Sb substituting for Si at the coincidence interface of Si-terminated NiSi2(111) with O-terminated α-quartz SiO2(0001) (substituting for Si 0.7 Å from the interface plane, one solute atom per 0.88 nm², matched at 7:4 surface cells, rotated by 19.1°, SiO2 strained by 2.4% and 2.4%) was studied in r²SCAN (remark: not checked against measurements; an idealized interface, with no sites tried inside the SiO2; the partner has distorted), where its segregation energy relative to a substitutional site in bulk NiSi2 (negative = favorable segregation) equals -1.50 eV. Within r²SCAN, As substituting for Si at the coincidence interface of Si-terminated NiSi2(111) with N-terminated TiN(111) (substituting on the most compressed Si site, one solute atom per 0.88 nm², matched at 7:12 surface cells, rotated by 10.9°, TiN strained by -2.8% and -2.8%) (remark: not checked against measurements; an idealized interface, with no sites tried inside the TiN) is found to have a segregation energy relative to a substitutional site in bulk NiSi2 (negative = favorable segregation) of 2.20 eV. Within RPBE, W substituting for Ni at the Σ11 (113)[1-10] symmetric tilt grain boundary in fluorite NiSi2 (one solute atom per 0.72 nm²) (remark: not checked against measurements) is found to have a lowest segregation energy, referenced to a substitutional site in bulk NiSi2 (negative values favour segregation) of -0.78 eV. Within GGA-PBEsol, Sb_Si at the NiSi2(111)/3C-SiC(111) coincidence interface with Si termination on both sides (1 solute per 1.13 nm², 9:13 surface unit cell match, twist angle 13.9°, SiC strain 2.9% and 2.9%) (remark: not checked against measurements; an idealized interface, with no sites tried inside the SiC) is found to have a lowest segregation energy, referenced to a substitutional site in bulk NiSi2 (negative values favour segregation) of -0.86 eV.